Computed values

compound	space group	experiment	method	result
AlCr₄Te₈	F-43m	-	r2SCAN+rVV10	first-neighbor distance r(Al–Te) 2.62 Å; first-neighbor distance r(Cr–Te) 2.69 Å
Cs₄LaPm₃Se₈	R-3m	-	r2SCAN+rVV10	volume per atom 34 Å3/atom
Pd7Cu2Ag3	Fmmm	-	DFT (r2SCAN)	EFG tensor eigenvalue V_zz for Cu -1.09 ×10²¹ V/m²; EFG asymmetry parameter η at the Cu site 0.06; magnitude of the Cu quadrupole coupling constant 5.80 MHz; frequency of the uppermost Cu NQR line 2.90 MHz
FeGaO₆Pt	P-31c	-	r2SCAN+U	DOS effective mass m_d* of the conduction band 8.8 m_e; N_c at 300 K 6.5e+20 cm⁻³; splitting between the lowest CB and the next like-spin CB 0.00 eV; hole mass 2.0 m_e; hole DOS mass m_dh 6.3 m_e; effective density of states in the valence band at 300 K 4e+20 cm⁻³
ScHfRuZn	P4mm	-	DFT (r2SCAN)	R(450 nm) 46 %; R(550 nm) 53 %; R(633 nm) 53 %; R(650 nm) 53 %
Rb2TaI2Br4	Fmmm	-	r2SCAN+rVV10	conduction-band effective mass along c 0.70 m_e; electron mass parallel to the a-axis 0.91 m_e
BGe₂Zr₆	P-62m	-	DFT (r2SCAN)	EFG tensor eigenvalue V_zz for Ge 6.01 ×10²¹ V/m²; EFG asymmetry parameter η at the Ge site 0.00; magnitude of the Ge quadrupole coupling constant 28.5 MHz; frequency of the uppermost Ge NQR line 4.75 MHz; EFG tensor eigenvalue V_zz for B -0.83 ×10²¹ V/m²; EFG asymmetry parameter η at the B site 0.00
B₃LiO₉SrY₂	P321	-	DFT (r2SCAN)	EFG tensor eigenvalue V_zz for Li -0.164 ×10²¹ V/m²; EFG asymmetry parameter η at the Li site 0.30; magnitude of the Li quadrupole coupling constant 0.159 MHz; frequency of the uppermost Li NQR line 0.081 MHz; EFG tensor eigenvalue V_zz for Sr 5.82 ×10²¹ V/m²; EFG asymmetry parameter η at the Sr site 0.06
AgGePd₆	P4/mmm	-	DFT (r2SCAN)	EFG tensor eigenvalue V_zz for Ag 2.39 ×10²¹ V/m²; EFG asymmetry parameter η at the Ag site 0.00; EFG tensor eigenvalue V_zz for Ge -1.92 ×10²¹ V/m²; EFG asymmetry parameter η at the Ge site 0.00; magnitude of the Ge quadrupole coupling constant 9.08 MHz; frequency of the uppermost Ge NQR line 1.51 MHz
FMoNb₁₅O₄₀	C2	density 4.52 g/cm³ (X-ray density, X-ray diffraction)	DFT (r2SCAN)	rigidity modulus 64.6 GPa; elastic modulus (E) 172 GPa; ν 0.33; crystallographic density D_x 4.49 g/cc; bulk modulus 168 GPa; universal anisotropy index (5G_V/G_R + K_V/K_R − 6) 0.90
AsClCoO₂	P2₁/m	-	r2SCAN+U shifted to the HSE06 gap	long-wavelength refractive index 2.05; ion-clamped dielectric constant 4.19; 589 nm refractive index 2.10; long-wavelength birefringence 0.120; Δn at 589 nm 0.131; constringence 30
Ca₃P₄Pd₂	C2/m	-	DFT (r2SCAN)	elastic stiffness C11 124 GPa; elastic stiffness C12 58.4 GPa; elastic stiffness C13 58.6 GPa; elastic stiffness C22 174 GPa; elastic stiffness C23 65.4 GPa; elastic stiffness C33 143 GPa